Calculated properties

MgLaPd2Ga (space group I-4m2) | optB88-vdW | electronic density of states near the Fermi level (within about 0.4 eV): 0.593 states/eV per atom
Ti3IrCo2 intermetallic (space group P-3m1), nickel on the cobalt site (site 2 of 3), 1-in-12 replacement | DFT-r2SCAN (remark: doubtful) | electronic density of states near the Fermi level (within about 0.4 eV): 0.640 states/eV per atom | spin polarization ratio near the Fermi energy: 45.00 % | net spin magnetization integrated over the cell: 16.52 μ_B | max. atomic spin moment m_s: 1.609 μ_B
Cd5 S3 Te2 (space group R3m) | optPBE-vdW | calculated energy gap: 0.00 eV [lab value: CdS0.6Te0.4 (alloy): optical gap 1.54 eV (film, direct allowed transition, Tauc plot)]
Hf6ZrCN6 (space group R3m), neutral C-on-N antisite (site 2 of 6), 56-atom cell | OFR2 | electronic density of states near the Fermi level (within about 0.4 eV): 0.278 states/eV per atom
Zr2NiAu3Al2 (space group P3m1) | DFT (LDA) | electronic density of states near the Fermi level (within about 0.4 eV): 0.497 states/eV per atom
AgCrP2S6 (space group P2/c), sheet, 2 layers | r²SCAN+rVV10 (remark: not the ground state) | magnetic moment per atom: 0.30 μ_B/atom
(11-20)-oriented Na1 S1 Se1 Y1 surface (space group R3m), 6.0-Å-thick slab | DFT-HSE06 | calculated energy gap: 2.48 eV
TaW2Sn intermetallic (space group Ama2) | DFT-r2SCAN | calculated energy gap: 0.00 eV